Within r2SCAN+rVV10, Zr(NEtMe)4 adsorbed on bare Co(0001) (coverage 0.68 per nm², intact) is found to have a d_min(Zr_ads-Co_surf) of 3.05 Å, a d_min(N_ads-Co_surf) of 2.10 Å, a largest-magnitude change in Zr-N bond length on adsorption (signed) of 0.109 Å, a largest-magnitude change in C-N bond length on adsorption (signed) of 0.039 Å and a largest-magnitude change in C-H bond length on adsorption (signed) of 0.023 Å.
Within PBE0-D3(BJ)//ωB97X-D3(BJ), the gas-phase dissociative ionization e⁻ + SiH3(vinyl) → SiH2(vinyl)⁺ + H + 2 e⁻ (remark: not checked against measurements) is found to have a reaction threshold energy from thermochemistry at 0 K of 10.85 eV.